Calculated properties

Task: estimate the G0W0@ωB97X-D3(BJ)//ωB97X-D3(BJ) result for gaseous V(NMe2) (name: (dimethylamido)vanadium) (remark: not checked against measurements).
Answer: E_B of occupied level 13 (numbered from the HOMO, degenerate levels grouped) 26.8 eV

Task: estimate the r²SCAN+rVV10 result for the reaction AsH3(g) + Cl* → AsH2* + HCl(g) (exchange with a surface group; the molecule's H atom bonds to the surface group's Cl atom, and the rest of the molecule stays on the surface) at a surface Ga atom on otherwise clean GaP(110) (a neighbouring P bears H, 1.25 nm² cell) (remark: its k-points omit Γ, so the gap may be too wide).
Answer: lowest unoccupied energy level of the product slab with respect to vacuum, without any gaseous by-product -3.98 eV

Q: What does rev-vdW-DF2//r²SCAN+rVV10 give for the ligand transfer F* + Si(CH3)4 → CH3* + SiF(CH3)3, which hands CH3 to the added Ga atom (originally bonded to 6 F) on GaF3(01-12) with a single extra GaF3 formula unit (2.01 nm² slab cell) (remark: not checked against measurements; a surface atom is also pulled from its site; the product has a lower form)?
A: The E_rxn, isolated reactants to isolated products is -1.01 eV and the E_des(product) is 1.12 eV.

Task: estimate the DD-PBE0 on HSE06 geometries result for the Al-Al pair (Al_{Zr}–Al_{Zr}) in ordered Hf0.5Zr0.5O2 in #7 (polar orthorhombic phase, Hf and Zr in alternate (001) planes, charge -1, spin 1/2, about C1 symmetry, nucleus: Hf with 7 O at 2.03 to 2.32 Å, 2.21 Å from the atom with the most spin) (remark: this charge is never the stable one; the isotropic part lacks core polarization).
Answer: Hf-177 isotropic HFCC -11.1 MHz and dipolar ¹⁷⁷Hf hyperfine coupling constant T (A∥ = a_iso + 2T) -0.36 MHz

Task: estimate the r²SCAN on r²SCAN+rVV10 geometries result for one HF molecule in amorphous GeS2 (at one cell's bottleneck, centred 2.38 Å from the nearest atom of the undisturbed glass, closest contact H to S 2.01 Å) (remark: not checked against measurements; a learned potential made the glass).
Answer: overall permeation barrier along the optimal minimum-energy path (MEP) through the glass, referenced to the isolated gas species 0.05 eV and diffusion barrier (highest point on the lowest-barrier path through the glass, relative to the lowest-energy site) 0.41 eV

Q: What does HSE06 + one-dimensional multiphonon theory give for the N-In pair (N_{i}–In_{Ga}) in wurtzite gallium nitride in #186 (total spin moment of 1 μB in the 0 charge state and 0 μB in the -1 charge state) (remark: the pair isn't bound at some charges; other routes probably dominate; such values missed their lab check badly, and real capture can be far faster)?
A: The σ_p (direct multiphonon, 300 K, q = -1) is 4.5e-24 cm², the σ_p (direct multiphonon, 450 K, q = -1) is 4.4e-23 cm², the direct multiphonon rate coefficient for hole capture at T = 300 K into the defect with initial charge q = -1 is 4.6e-17 cm³/s and the activation energy of the hole capture cross section near 300 K for charge state -1 is 0.12 eV.

Q: What does optB88-vdW//rev-vdW-DF2 give for the elementary step N2O(ad) → N2(ad) + O(ad) on acac-modified Ir(111) (ligand density 3.1 nm⁻²) (1.61 nm² cell, acac: acetylacetonate) (remark: the same calculation in rev-vdW-DF2 missed its lab check on clean surfaces' barriers; the layer has a lower arrangement that the search missed; the search may have missed a lower arrangement of the layer)?
A: The E_TS relative to the gas-phase reactant is -0.80 eV.

Q: What does r²SCAN ΔSCF on r²SCAN+rVV10 geometries give for a C atom (in CH3O; bonded to 3 H and O) of reacted MeOH (split into CH3O (on Ti) and H (on Ti)) on pristine Ti(0001) (θ = 0.84 nm⁻²) (remark: its lab check passed, but had no case like this; other products may be lower)?
A: The E_B(C 1s) (E_F = 0, calibrated to one experimental line) is 286.45 eV.

Q: What does DD-RSH-CAM give for Pb on Ti's site in rutile TiO2 in P42/mnm (remark: a further charge may be stable)?
A: The most positive thermodynamically stable charge state is 0.00 e and the lowest thermodynamically stable charge state is -2 e.

Q: What does DD-r²SCAN give for the Li-Mg pair (Li_{i}–Mg_{Si}) in quartz (silica) in #154 (total spin moment of 1 μB in the 0 charge state and 0 μB in the -1 charge state) (remark: from an extrapolated curve; such barriers missed their lab check, and real ones can be far lower)?
A: The classical hole capture barrier at charge -1 from the configuration coordinate diagram is 1.04 eV.

Task: estimate the ωB97M-V//ωB97X-D3(BJ) result for the gas-phase dissociation AsMe2(OiPr)⁻ → AsMe(OiPr) + CH3⁻ (remark: not checked against measurements; the ion is at best metastable).
Answer: dissociation energy D_0 1.98 eV

Task: estimate the HSE06 on r²SCAN geometries result for an In atom (bonded to 6 O at 2.09 to 2.56 Å) in amorphous In-Ga-Zn oxide (In:Ga:Zn = 3:2:1) (defect-free, quenched sample 5) (remark: such values missed their lab check, which had only other elements; a learned potential made the glass).
Answer: QCC C_Q for In-115 -223 MHz